First-principles data

HSE06//r²SCAN+rVV10 gives a slab of GaN(0001) passivated with NH₂ on ¾ of its uppermost Ga atoms and NH₃ on the remaining ¼, at an added HF coverage of 1.9 per nm² (1.05 nm² cell) (remark: the polar slab has an unscreened field) a shift of the vacuum level from the unmodified surface (against the potential deep in the slab) of -0.25 eV. rev-vdW-DF2//r²SCAN+rVV10 gives the initially clean TiO₂-terminated tetragonal SrTiO₃(001) slab with 2.5 HF per square nanometre adsorbed (1.21 nm² cell) (remark: a rebuilt layer, which a real surface needn't reach) a shift of the vacuum level from the unmodified surface (against the potential deep in the slab) of 0.55 eV. rev-vdW-DF2//r²SCAN+rVV10 predicts that H-passivated Ge(110) slab, one H per top Ge atom, with 2.9 HCl per square nanometre adsorbed on it (1.36 nm² cell) (remark: a rebuilt layer, which a real surface needn't reach; r2SCAN+rVV10 missed its lab check on level shifts) has a shift of the vacuum level from the unmodified surface (against the potential deep in the slab) of 0.71 eV. rev-vdW-DF2//r²SCAN+rVV10 predicts that initially clean, unterminated 4H-SiC(11-20) after adsorbing 3.7 nm⁻² of H (1.07 nm² cell) (remark: r2SCAN+rVV10 missed its lab check on level shifts) has a shift of the vacuum level from the unmodified surface (against the potential deep in the slab) of -0.32 eV.